DFT results

1. CaRh6As4 (space group P-6m2, hexagonal), H_i^{0}, 33-atom supercell: HSEsol density of states within about 0.4 eV of the Fermi level 0.342 states/eV per atom
2. Ca2LaCu(110) slab (space group P4mm, tetragonal), film thickness 5.1 Å: vdW-DF3-opt1 (remark: doubtful: it includes the strain energy of another functional's geometry) surface energy 0.66 J/m²
3. ilmenite-type ZnGeO3 (space group R-3), Se substituting for Zn, 1 in 8: HISS (remark: doubtful) computed widest gap near the Fermi level 3.357 eV
4. 3R-CuAlO2, Co_Cu, 1 in every 16 substituted: AM05 net spin moment of the cell 1.999 μB, largest spin moment on one atom 1.927 μB
5. LiInW2O8 (space group C2/c), Cu substituting for Li, 1 in 4: r2SCAN+D3(BJ)-ATM+SOC computed widest gap near the Fermi level 1.059 eV, computed gap between filled and empty levels 1.059 eV
6. V4W3Mn(110) slab (space group P4/mmm, tetragonal), film thickness 6.4 Å: r2SCAN+rVV10 surface energy 3.58 J/m²
7. Sr3Ir4Ga4 (space group I-42m, tetragonal): PBEsol density of states within about 0.4 eV of the Fermi level 0.561 states/eV per atom
8. YPdGe2(001) slab (space group Cmcm, orthorhombic), film thickness 4.3 Å: HSE06 density of states within about 0.2 eV of the Fermi level 0.558 states/eV per atom
9. Mn4GeS8 (space group F-43m), (001) surface, 9.3 Å film: HSE06 density of states within about 0.2 eV of the Fermi level 0.223 states/eV per atom, spin polarisation near the Fermi level 90.66 %, largest spin moment on one atom 4.053 μB
10. Mg3V2O8 (space group Cmce, orthorhombic), W_V, 1 in every 4 substituted: r2SCAN net spin moment of the cell 1 μB, largest spin moment on one atom 0.750 μB
11. DyAgTe2 (space group P-421m), (100) surface, 3.5 Å film: r2SCAN ionization energy 5.27 eV
12. Sc2SbSe (space group P-6m2, hexagonal): rev-vdW-DF2 computed band gap 0.00 eV